Computed values

[r2SCAN meta-GGA] Ca2Si3Zn5 (No. 115): real permittivity ε′ at 633 nm = -0.98, dielectric loss factor ε″ at 633 nm wavelength = 24